First-principles data

Formula; Case; Functional; Remark; Result
Si28B6P4O75 model of BPSG with three B and two P for every 14 Si; reaction B-O + H2 → B-H + H-O of one molecule with one B-O bond, at one 1.37 Å bond picked for a low transition state, with the attacked B bonded to 3 O, and the leaving O to 1 B and 1 Si at an angle of 129° to the bond, in the product; r2SCAN+rVV10; the glass is a bond-switching model; "internuclear distance r between the attacked boron and the leaving oxygen 2.36 Å; B···H separation of the attacked centre and the guest molecule's attacking atom 1.18 Å; distance between the attacking H of the molecule and the transferred H 2.30 Å; leaving O–transferred H separation 0.99 Å"
borosilicate glass with four B to 15 Si (modelled as Si30B8O72); reaction B-O + H2O → B-OH + H-O of one molecule with one B-O bond, at one 1.36 Å bond picked as typical, with the attacked B bonded to 3 O, and the leaving O to 1 B and 1 Si at an angle of 150° to the bond, in the product; r2SCAN+rVV10; the glass is a bond-switching model; "internuclear distance r between the attacked boron and the leaving oxygen 2.64 Å; interatomic distance from the attacked B center to the O of the reacting molecule 1.37 Å; r(O_mol···H_transferred) 1.82 Å; leaving O–transferred H separation 0.98 Å"